First-principles data

formula  symmetry  method  remark  result
alpha-AlF₃  -  r2SCAN+rVV10//rev-vdW-DF2  not checked against measurements  harmonic enthalpy of formation at 298 K (from solid Al and F2 gas at 1 bar) -3.890 eV/atom
zincite (ZnO)  -  RPBE//rev-vdW-DF2  not checked against measurements; has imaginary modes  harmonic enthalpy of formation at 298 K (from solid Zn and O2 gas at 1 bar) -1.291 eV/atom
TiP-type HfP  -  r2SCAN+rVV10//rev-vdW-DF2  not checked against measurements  harmonic enthalpy of formation at 298 K (from solid Hf and black phosphorus) -1.456 eV/atom
delta-Pd₂Al₃  -  RPBE//rev-vdW-DF2  counts from a falsely ferromagnetic state of an element  harmonic enthalpy of formation at 298 K -0.749 eV/atom
hexagonal NbB₂  -  rev-vdW-DF2  not checked against measurements  harmonic enthalpy of formation at 298 K -0.742 eV/atom
Nb₃Cl₈  No. 164  RPBE//rev-vdW-DF2  not checked against measurements; open d shells are described poorly without a U  harmonic enthalpy of formation at 298 K (from solid Nb and Cl2 gas at 1 bar) -1.188 eV/atom
γ′-Ni₃Al  No. 221  optB88-vdW//rev-vdW-DF2  -  harmonic enthalpy of formation at 298 K -0.437 eV/atom
D022 NbAl₃  No. 139  rev-vdW-DF2  -  harmonic enthalpy of formation at 298 K -0.416 eV/atom
Pd₃B  No. 62  r2SCAN+rVV10//rev-vdW-DF2  not checked against measurements; counts from a falsely ferromagnetic state of an element  harmonic enthalpy of formation at 298 K -0.280 eV/atom
Ta₅B₆  No. 65  rev-vdW-DF2  not checked against measurements  harmonic enthalpy of formation at 298 K -0.799 eV/atom
Pt₆Si₅  No. 11  rev-vdW-DF2  -  harmonic enthalpy of formation at 298 K -0.647 eV/atom
MnP-type IrSi  No. 62  rev-vdW-DF2  has imaginary modes  harmonic enthalpy of formation at 298 K -0.645 eV/atom